Simulation summary

Calculations on copper solute at the Σ3[11̄0](111) symmetrical tilt grain boundary in body-centered cubic molybdenum (area per solute atom of 0.69 nm²) with r2SCAN (remark: not checked against measurements) yield a ΔE_seg,FS from substitutional bulk Mo, solute in as-cleaved position, negative if bound of -1.23 eV.